We ran LAK on r2SCAN+rVV10 geometries on 2H-WSe2 (P63/mmc) with Re on 3.12% of the W sites (5.0×10²⁰ cm⁻³) (bulk layered crystal, periodic array of neutral dopants, at the undoped r2SCAN+rVV10 lattice, site symmetry mm2, no spin-orbit coupling) (remark: not checked against measurements; another form is close in energy, and other methods may prefer it) and found that its shift of the lowest majority-spin component of the split CBM relative to the undoped CBM is -0.539 eV, its spectral weight of the lowest-energy component of the split conduction band edge E_c for majority-spin electrons is 13 %, its ΔE on doping (2nd-lowest sublevel of the split CB edge, majority spin) is 0.008 eV, its majority-spin weight of the second-lowest level split from the CBM is 49 %, its shift upon doping of the third-lowest split CB-edge level, spin-majority is 0.092 eV and its spectral weight of the third-lowest CBM-derived level (majority spin) is 36 %.
When 2H-WS₂ (P63/mmc) substitutionally doped with tin to 7.7×10²⁰ cm⁻³ (4.17% of the tungsten sites) (bulk layered compound, periodic impurities in the neutral charge state, lattice vectors from r2SCAN+rVV10 before doping, SOC off) is calculated with LAK on r2SCAN+rVV10 geometries (remark: not checked against measurements; its carriers are neither clearly free nor bound), the doping-induced shift of the lowest level of the split conduction band edge is -0.184 eV, the spectral weight of the lowest level of the split conduction band edge is 11 %, the shift with doping of the next-to-lowest level of the split conduction band minimum (CBM) is -0.126 eV, the CB-edge spectral weight in the 2nd-lowest split level is 15 %, the energy shift upon doping of the third-lowest level of the split conduction band minimum is 0.003 eV and the spectral weight of the third-lowest level into which the conduction band edge splits is 34 %.
When InAlP₂ (P-4m2) with 3.12% of the P sites occupied by Te (6.8×10²⁰ cm⁻³) (non-SOC calculation, ordered alloy host at its undoped r2SCAN lattice constants, periodic neutral impurity array) is calculated with LAK on r2SCAN geometries (remark: not checked against measurements), the doping-induced shift of the lowest level of the split conduction band edge is -0.169 eV, the spectral weight of the lowest level of the split conduction band edge is 44 %, the shift with doping of the next-to-lowest level of the split conduction band minimum (CBM) is 0.025 eV and the CB-edge spectral weight in the 2nd-lowest split level is 50 %.
When 2H-MoS₂ (P63/mmc) substitutionally doped with chlorine to 3.7×10²⁰ cm⁻³ (1% of the sulfur sites) (bulk van der Waals crystal, ordered neutral dopants, lattice fixed at undoped-host r2SCAN+rVV10 values, m (Cs) site, without spin-orbit coupling) is calculated with LAK on r2SCAN+rVV10 geometries (remark: not checked against measurements; another form is close in energy, and other methods may prefer it), the shift of the lowest majority-spin component of the split CBM relative to the undoped CBM is -0.033 eV, the spectral weight of the lowest-energy component of the split conduction band edge E_c for majority-spin electrons is 49 %, the ΔE on doping (2nd-lowest sublevel of the split CB edge, majority spin) is 0.010 eV and the majority-spin weight of the second-lowest level split from the CBM is 37 %.
When heavily doped GaAs (F-43m) with 3.12% substitution of As by Cl ([Cl] = 6.9×10²⁰ cm⁻³) (neutral dopants in a periodic supercell, undoped r2SCAN lattice parameters, C_2v site symmetry, without SOC) is calculated with LAK on r2SCAN geometries (remark: not checked against measurements), the doping-induced shift of the lowest level of the split conduction band edge is 0.025 eV, the spectral weight of the lowest level of the split conduction band edge is 75 %, the shift with doping of the next-to-lowest level of the split conduction band minimum (CBM) is 0.164 eV and the CB-edge spectral weight in the 2nd-lowest split level is 7 %.
We ran TASK on r2SCAN+rVV10 geometries on 2H-WSe2 (P63/mmc) with Fe on 4.17% of the W sites (6.7×10²⁰ cm⁻³) (bulk layered crystal, periodic array of neutral dopants, at the undoped r2SCAN+rVV10 lattice, site symmetry -6m2, no spin-orbit coupling) (remark: not checked against measurements; another form is close in energy, and other methods may prefer it) and found that its shift upon doping of the lowest component of the split minority-spin CBM is -0.286 eV, its spectral weight of the lowest minority-spin CBM-derived level is 8 %, its ΔE_CBM (doped − undoped, 2nd-lowest sublevel, minority spin) is -0.013 eV and its spectral weight of the 2nd-lowest sublevel of the split CB edge for minority spin is 86 %.
We ran HSE06 on r2SCAN geometries on AlAs (space group F-43m) doped with Si to 1.4×10²¹ cm⁻³ (6.25% substitution of As) (regularly spaced neutral dopants, constrained to the pristine r2SCAN cell, no SO coupling) (remark: not checked against measurements) and found that its doping-induced shift of the lowest level of the split conduction band edge is 0.020 eV, its spectral weight of the lowest level of the split conduction band edge is 67 %, its shift with doping of the next-to-lowest level of the split conduction band minimum (CBM) is 0.124 eV and its CB-edge spectral weight in the 2nd-lowest split level is 33 %.
When α-Ga2O3 (R-3c) with W on 3.12% of the Ga sites (1.3×10²¹ cm⁻³) (periodic array of neutral dopants, at the undoped r2SCAN lattice, site symmetry 3, no spin-orbit coupling) is calculated with r²SCAN (remark: not checked against measurements; the conduction band edge is ill-defined), the shift of the lowest majority-spin component of the split CBM relative to the undoped CBM is 0.017 eV, the spectral weight of the lowest-energy component of the split conduction band edge E_c for majority-spin electrons is 40 %, the ΔE on doping (2nd-lowest sublevel of the split CB edge, majority spin) is 0.088 eV and the majority-spin weight of the second-lowest level split from the CBM is 58 %.